Simulation summary

## MnP-type NiSi (Pnma), -2% biaxial strain in the (001) plane
PBE results
density of states within about 0.2 eV of the Fermi energy: 0.305 states/eV per atom
average of the two in-plane principal stresses (tension taken as positive): -5.934 GPa